Calculations on the third transition state in the aqueous cleavage of the Si-H bond of Si(SiH3)2F-H (a cluster model of silicon) by water (helped by H3PO4) (3 further explicit waters, etchant at 1 mol/L, associative path; at this point: Si-H breaks and H transfer) with ωB97M-V/SMD//B3LYP-D4 yield a Wiberg bond order between the central Si and the leaving H of 0.40, an IAO-derived charge of the silicon center of 0.98 e and an intrinsic atomic orbital (IAO) charge of the departing hydrogen of -0.30 e. With ωB97M-V/SMD//B3LYP-D4, we obtain for the first intermediate in the aqueous cleavage of the Si-H bond of Si(OSiH3)(SiH3)2-H (a cluster model of silicon's native oxide) by water (helped by H3PO4) (3 further explicit waters, etchant at 1 mol/L, associative path; at this point: adduct) a Wiberg bond order between the central Si and the leaving H of 0.76, an IAO-derived charge of the silicon center of 0.73 e and an intrinsic atomic orbital (IAO) charge of the departing hydrogen of -0.26 e. Calculations on the first transition state in the aqueous cleavage of the Si-H bond of SiH2(OH)-H by water (3 further explicit waters, in pure water, associative path; at this point: Si-O forms and 2 H transfers) with ωB97M-V/SMD//B3LYP-D4 yield a Wiberg bond order between the central Si and the leaving H of 0.90, an IAO-derived charge of the silicon center of 1.01 e, an intrinsic atomic orbital (IAO) charge of the departing hydrogen of -0.21 e and a Wiberg bond index of the forming Si–O bond of 0.46. With ωB97M-V/SMD//B3LYP-D4, we obtain for the first transition state in the aqueous cleavage of the Si-H bond of Si(OSiH3)2(SiH3)-H (a cluster model of silicon's native oxide) by HF with H3O⁺ (3 further explicit waters, etchant at 1 mol/L, its parts already together, associative path; at this point: Si-F forms and 2 H transfers) a Wiberg bond order between the central Si and the leaving H of 0.86, an IAO-derived charge of the silicon center of 1.20 e, an intrinsic atomic orbital (IAO) charge of the departing hydrogen of -0.19 e and a Wiberg bond index of the forming Si–F bond of 0.24. Calculations on the second transition state in the aqueous cleavage of the Si-H bond of Si(SiH3)2(OH)-H (a cluster model of silicon) by water (helped by H3PO4) (3 further explicit waters, etchant at 1 mol/L, associative path; at this point: H transfer) with ωB97M-V/SMD//B3LYP-D4 yield a Wiberg bond order between the central Si and the leaving H of 0.74, an IAO-derived charge of the silicon center of 0.80 e and an intrinsic atomic orbital (IAO) charge of the departing hydrogen of -0.29 e. With ωB97M-V/SMD//B3LYP-D4, we obtain for the transition state in the aqueous cleavage of the Si-H bond of Si(SiH3)2(OH)-H (a cluster model of silicon) by acid hydrolysis with H3O⁺ (3 further explicit waters, etchant at 1 mol/L, direct path with no adduct; at this point: Si-O forms, Si-H breaks and 2 H transfers) a Wiberg bond order between the central Si and the leaving H of 0.38, an IAO-derived charge of the silicon center of 0.90 e, an intrinsic atomic orbital (IAO) charge of the departing hydrogen of -0.25 e and a Wiberg bond index of the forming Si–O bond of 0.37. Calculations on the intermediate in the aqueous oxidation of the Si-H bond of Si(SiH3)2F-H (a cluster model of silicon) by H2O2 with HCl (3 further explicit waters, etchant at 1 mol/L, its parts already together, multistep oxidation; at this point: adduct) with ωB97M-V/SMD//B3LYP-D4 yield a Wiberg bond order between the central Si and the leaving H of 0.89, an IAO-derived charge of the silicon center of 0.75 e, an intrinsic atomic orbital (IAO) charge of the departing hydrogen of -0.17 e and a WBI(Si–O, new bond) of 0.38.